DFT results

Task: estimate the PBEsol ΔSCF on r2SCAN+rVV10 geometries result for a C atom (in a molecule with no bond to the surface; bonded to 2 H and 2 C; one of 2 alike) of intact adsorbed BuOH on a-SiO2 (4.1 OH/nm²) (θ = 0.69 nm⁻²) (remark: its lab check passed, but had no case like this; one small patch, and a learned potential made the glass; the surface is metastable, as it has a lower form).
Answer: core-level C 1s binding energy (from the vacuum level of the adsorbate-free surface, calibrated to one measured line) 289.70 eV